{"formula": "α-quartz SiO2", "sg": "P3221, No. 154", "case": "C_O center, net spin 2 μB at charge 0 and 1 μB at charge -1", "xc": "r2SCAN + one-dimensional multiphonon theory with HSE06 coupling", "remark": "from an extrapolated curve; depends on where the coupling is taken; such values missed their lab check badly, and real capture can be far faster", "direct non-radiative multiphonon capture cross-section for electrons at room temperature, defect initially in charge state 0 [cm²]": 1.5e-17}
{"formula": "As substituting for Si at the Σ5 (210)[001] symmetric tilt grain boundary in diamond-cubic Si", "case": "charge +1, one solute atom per 0.99 nm²", "xc": "PBEsol", "remark": "not checked against measurements; no finite-size charge correction", "minimum segregation energy over all sites, relative to a substitutional site in bulk Si (negative if bound) [eV]": -0.12}
{"formula": "isolated Ne⁰–Pb⁰ atom pair", "case": "lowest electronic state found, relative to the separate atoms", "xc": "scalar-relativistic PBE0", "remark": "not checked against measurements; lacks spin-orbit coupling, which matters here", "pair potential V(r) at r = 2.6 Å [eV]": 0.111, "pair potential V(r) at r = 2.8 Å [eV]": 0.035}
{"formula": "single Sr adatom on freestanding single-layer h-BN with an N-centred tetravacancy (central N and its three neighbours removed)", "xc": "RPBE on r2SCAN+rVV10 geometries", "remark": "the same calculation in r2SCAN+rVV10 missed its lab check", "E_ads at the most favorable site, referenced to the isolated atom, positive for binding [eV]": 6.64, "energy at the penetration transition state, referenced to the free atom [eV]": -6.57, "ΔE at the most stable site, relative to an adatom on the defect-free sheet [eV]": -6.78, "transition-state energy for passing through the sheet, relative to an adatom on the pristine sheet [eV]": -6.71}